Calculated properties

EuHfF7 in P21 | the free ion's multiplets | theoretical free-ion effective moment per f ion at 300 K: 3.1 μB